According to DFT-HSE06, Sr3Mo2O5I2 (I4/mmm) has a calculated band gap of 2.06 eV.